Simulation summary

gaseous BMe2(OEt), name: ethoxydimethylborane by binary-encounter-Bethe (BEB) theory on Hartree-Fock orbitals with an ωB97M-V threshold (remark: not checked against measurements) -> peak total electron-impact ionization cross section 14.3 Å², electron energy at the peak of the ionization cross section 78 eV